[ωB97M-V/SMD//B3LYP-D4] oxidation of GeH₂(OH)–SnH₃ (GeSn model cluster) at the Ge–Sn bond by CH3COOOH(aq), concerted oxidation with 3 additional explicit waters, etchant concentration 1 mol L⁻¹ (remark: this method missed its lab check): electronic energy of the transition state relative to the separated reactants (Ge-O forms, Sn-O forms, Ge-Sn breaks, O-O breaks and H transfer) = 73.9 kJ/mol
[ωB97M-V/SMD//B3LYP-D4] aqueous oxidation of the Ge-Ge bond of GeH3-GeH3 (a cluster model of germanium) by peracetic acid with HF, concerted oxidation pathway, 3 extra explicit waters, 1 mol L⁻¹ pre-associated etchant (remark: this method missed its lab check; probably too high, as this functional overestimates saddles with a long O-O bond): electronic energy of the transition state relative to the separated reactants (2 Ge-O bonds form, Ge-Ge breaks, O-O breaks and H transfer) = 114.1 kJ/mol